bare Cu(111), surface Cu atom (bonded to 9 Cu, and to C of the adsorbate; 0.2 Å above the adsorbate-free surface's top heavy atom; one of 2 alike) beside intact adsorbed tricarbonyl(1,3-cyclohexadiene)ruthenium, coverage 1.14 per nm²; RPBE ΔSCF on r2SCAN+rVV10 geometries (remark: its lab check passed, but had no case like this; partly dissociated, with a bond stretched by over 18%; at best metastable, as a reacted form is lower); BE(Cu 2p3/2) relative to the Fermi edge with single-line experimental calibration: 932.89 eV; Cu 2p3/2 core-level shift with respect to the substrate line: 0.08 eV
clean Cu2O(111) surface, surface Cu atom (bonded to O; 1.2 Å below the adsorbate-free surface's top heavy atom) beside reacted AlMe2(OiPr) (split into C4H10AlO (on Cu and O) and CH3 (on O)), surface coverage 0.81 nm⁻²; HSE06 ΔSCF on r2SCAN+rVV10 geometries (remark: its lab check passed, but had no case like this; another termination may be more stable; the surface is metastable, as it has a lower form; includes a rearrangement of the slab; its calibration, in a metal, may not carry over; other products may be lower; less sure for a transition metal in a compound); binding energy Eb of the copper 2p3/2 level with respect to the vacuum level of the surface without adsorbates (calibrated to one measured line): 937.61 eV